Simulation summary

At the TASK level, O interstitial near the amorphous HfO2/amorphous Al2O3 interface (depth 3.2 Å in a-HfO2 from interface 2, q = +2: 1 Al, 1 Hf and 1 O neighbours, q = -2: 1 Al and 2 Hf neighbours) (remark: one site in one model; the glass itself may hold the carrier; the same calculation in HSE06 missed its lab check) shows a transition level above valence band of amorphous HfO2 (+1/0) of 0.66 eV.